Simulation summary

Q: What does transition-state theory on ωB97M-V//r2SCAN+rVV10 give for the reaction O-H* + Hf(MeCp)2Me(OMe) → O-Hf(MeCp)2Me* + MeOH (Hf(MeCp)2Me(OMe) = methoxo(methyl)bis(methylcyclopentadienyl)hafnium) at a full inhibitor layer of acetic acid (bound by AcOH + OH* → C2H3O2* + H2O; 3.4 per nm²), less one molecule per cell, on amorphous SiO2 with 4.1 OH per nm² (1.45 nm² cell, gas at 10 Pa) (remark: not checked against measurements; one patch of a glass that a learned potential made; the slab has a lower form; with estimated vibrations)?
A: The log10(net TOF / s⁻¹) at 150 °C, without competing reactions is -2.3, the log10(net TOF / s⁻¹) at 250 °C, without competing reactions is -2.6 and the log10(net TOF / s⁻¹) at 350 °C, without competing reactions is -2.8.

Task: estimate the transition-state theory on optB88-vdW//r2SCAN+rVV10 result for the reaction HfCpCl3 → Hf(C5H5)Cl2* + Cl* (HfCpCl3 = trichloro(cyclopentadienyl)hafnium) on bare molybdenum(110) (lateral cell area 1.12 nm², under 10 Pa of gas) (remark: r2SCAN+rVV10 missed its lab check on sticking probabilities; an upper limit; no saddle was found; the adsorbed molecule has a nearly broken bond).
Answer: log10(net TOF / s⁻¹) at 150 °C, without competing reactions 4.1, log10(net TOF / s⁻¹) at 250 °C, without competing reactions 4.1, log10(net TOF / s⁻¹) at 350 °C, without competing reactions 4.1 and log10(net TOF / s⁻¹) at 450 °C, without competing reactions 4.0

Task: estimate the transition-state theory on r2SCAN+rVV10 result for the reaction Ru(chd)(CO)3 → Ru(chd)(CO)2* + CO* (Ru(chd)(CO)3 = tricarbonyl(1,3-cyclohexadiene)ruthenium) at a full inhibitor layer of pyridine (bound by pyridine → C5H4N* + ½ H2; 4.5 per nm²) on clean TiN (100) facet (lateral cell area 1.78 nm², under 10 Pa of gas) (remark: not checked against measurements; a by-product's leaving isn't counted; a higher saddle may lie on the way; from a constrained structure, not a true saddle; its electronic state is in doubt; the product can fall back, so it assumes a further step that takes 1 s; with estimated vibrations).
Answer: log10(net TOF / s⁻¹) at 150 °C, without competing reactions -27.8, log10(net TOF / s⁻¹) at 250 °C, without competing reactions -25.4 and log10(net TOF / s⁻¹) at 350 °C, without competing reactions -23.8

Q: What does transition-state theory on optB88-vdW//r2SCAN+rVV10 give for the reaction CH3O3S* + H2 → MeSO3H + H* at a full inhibitor layer of methanesulfonic acid (bound by MeSO3H + OH* → CH3SO3* + H2O; 3.6 per nm²) on OH-terminated amorphous Al2O3 (7.2 OH nm⁻²) (lateral cell area 1.11 nm², under 10 Pa of gas) (remark: r2SCAN+rVV10 missed its lab check on layers' densities and losses; a lower path may exist; one patch of a glass that a learned potential made; the loss may only thin the layer; the reference surface relaxed to a lower form; the slab has a lower form)?
A: The log10(net TOF / s⁻¹) at 150 °C, without competing reactions is -25.5, the log10(net TOF / s⁻¹) at 250 °C, without competing reactions is -19.2, the log10(net TOF / s⁻¹) at 350 °C, without competing reactions is -15.0 and the log10(net TOF / s⁻¹) at 450 °C, without competing reactions is -12.1.

Task: estimate the transition-state theory on optB88-vdW//r2SCAN+rVV10 result for the reaction Ru(tmm)(CO)3 → Ru(tmm)(CO)2* + CO* (Ru(tmm)(CO)3 = tricarbonyl(trimethylenemethane)ruthenium) at a full inhibitor layer of acetylacetone (enol) (bound by Hacac → C5H7O2* + ½ H2; 2.7 per nm²) on bare Cu(111) (1.48 nm² cell, gas at 10 Pa) (remark: not checked against measurements; from a constrained structure, not a true saddle; the inhibitors move aside, over an unknown barrier; the product can fall back, so it assumes a further step that takes 1 s; the top may be a constrained point on the way into the layer; with estimated vibrations).
Answer: log10(net TOF / s⁻¹) at 150 °C, without competing reactions -8.6, log10(net TOF / s⁻¹) at 250 °C, without competing reactions -9.4 and log10(net TOF / s⁻¹) at 350 °C, without competing reactions -9.9

Task: estimate the transition-state theory on r2SCAN+rVV10 result for the reaction N-H* + HfCpCl3 → N-Hf(C5H5)Cl2* + HCl (HfCpCl3 = trichloro(cyclopentadienyl)hafnium) at a full inhibitor layer of acetylacetone (enol) (bound by Hacac + NH2* → C5H7O2* + NH3; 3.4 per nm²), less one molecule per cell, on NH2/NH-terminated amorphous Si3N4 (4.3 NH2/nm², 4.3 NH/nm²) (lateral cell area 1.16 nm², under 10 Pa of gas) (remark: not checked against measurements; from a constrained structure, not a true saddle; its edge-sharing tetrahedra may be unusually reactive; one patch of a glass that a learned potential made; the separated products may be too high; the slab has a lower form; with estimated vibrations).
Answer: log10(net TOF / s⁻¹) at 150 °C, without competing reactions -17.9, log10(net TOF / s⁻¹) at 250 °C, without competing reactions -15.2 and log10(net TOF / s⁻¹) at 350 °C, without competing reactions -13.3

Q: What does transition-state theory on rev-vdW-DF2//r2SCAN+rVV10 give for the reaction Ru(tmm)(CO)3 → Ru(tmm)(CO)2* + CO (Ru(tmm)(CO)3 = tricarbonyl(trimethylenemethane)ruthenium) at a full inhibitor layer of (dimethylamino)trimethylsilane (bound by SiMe3(NMe2) + H* → SiC3H9* + C2H7N; 3.9 per nm²) on amorphous Ta2O5 with 4.7 OH per nm² (1.27 nm² cell, gas at 10 Pa) (remark: not checked against measurements; from a constrained structure, not a true saddle; one patch of a glass that a learned potential made; the final products' energy is unknown; the slab has a lower form; with estimated vibrations)?
A: The log10(net TOF / s⁻¹) at 150 °C, without competing reactions is -70.2, the log10(net TOF / s⁻¹) at 250 °C, without competing reactions is -57.0 and the log10(net TOF / s⁻¹) at 350 °C, without competing reactions is -47.9.

Q: What does transition-state theory on r2SCAN+rVV10 give for the reaction O-H* + Hf(MeCp)2Me2 → O-Hf(MeCp)2Me* + CH4 (Hf(MeCp)2Me2 = dimethylbis(methylcyclopentadienyl)hafnium) at a full inhibitor layer of (dimethylamino)trimethylsilane (bound by SiMe3(NMe2) + H* → SiC3H9* + C2H7N; 2.5 per nm²), less one molecule per cell, on OH-terminated amorphous HfO2 (6.7 OH nm⁻²) (lateral cell area 1.19 nm², under 10 Pa of gas) (remark: not checked against measurements; one patch of a glass that a learned potential made; other bonds change too; with estimated vibrations)?
A: The log10(net TOF / s⁻¹) at 150 °C, without competing reactions is -7.6, the log10(net TOF / s⁻¹) at 250 °C, without competing reactions is -6.7 and the log10(net TOF / s⁻¹) at 350 °C, without competing reactions is -6.1.

Q: What does transition-state theory on rev-vdW-DF2//r2SCAN+rVV10 give for the reaction Hf(NMe2)4 → C8H23HfN4* + H* (by C-H scission; Hf(NMe2)4 = tetrakis(dimethylamido)hafnium) at a full inhibitor layer of methanesulfonic acid (bound by MeSO3H → CH3SO3* + ½ H2; 5.7 per nm²), less one molecule per cell, on bare Ru(0001) (1.57 nm² cell, gas at 10 Pa) (remark: not checked against measurements; a product has no bond to the surface, and might desorb; assumes that the H is carried off; the inhibitors move aside, over an unknown barrier; with estimated vibrations)?
A: The log10(net TOF / s⁻¹) at 150 °C, without competing reactions is -1.3, the log10(net TOF / s⁻¹) at 250 °C, without competing reactions is -2.4 and the log10(net TOF / s⁻¹) at 350 °C, without competing reactions is -3.0.

Task: estimate the transition-state theory on optB88-vdW//r2SCAN+rVV10 result for the reaction O-H* + Ru(EtCp)(dmpd) → O-Ru(EtCp)* + Hdmpd (Ru(EtCp)(dmpd) = (2,4-dimethylpentadienyl)(ethylcyclopentadienyl)ruthenium) on Cu2O(100) with a bridging OH density of 5.6 nm⁻², as a model of the native oxide on Cu (lateral cell area 1.43 nm², under 10 Pa of gas) (remark: r2SCAN+rVV10 missed its lab check on sticking probabilities; crowded by its periodic images; the saddle may be that of another motion).
Answer: log10(net TOF / s⁻¹) at 150 °C, without competing reactions -2.8, log10(net TOF / s⁻¹) at 250 °C, without competing reactions -2.6, log10(net TOF / s⁻¹) at 350 °C, without competing reactions -2.4 and log10(net TOF / s⁻¹) at 450 °C, without competing reactions -2.3

Q: What does transition-state theory on optB88-vdW//r2SCAN+rVV10 give for the reaction Hf(MeCp)2Me(OMe) → Hf(MeCp)2(OMe)* + Me* (Hf(MeCp)2Me(OMe) = methoxo(methyl)bis(methylcyclopentadienyl)hafnium) at a full inhibitor layer of butylphosphonic acid (bound by BuPO3H2 → PC4H10O3* + ½ H2; 5.4 per nm²), less one molecule per cell, on bare tungsten(110) (lateral cell area 1.48 nm², under 10 Pa of gas) (remark: not checked against measurements; from a constrained structure, not a true saddle; the final products' energy is unknown; the inhibitors move aside, over an unknown barrier; the reference layer relaxed to a lower form; with estimated vibrations)?
A: The log10(net TOF / s⁻¹) at 150 °C, without competing reactions is -72.6, the log10(net TOF / s⁻¹) at 250 °C, without competing reactions is -59.7 and the log10(net TOF / s⁻¹) at 350 °C, without competing reactions is -51.0.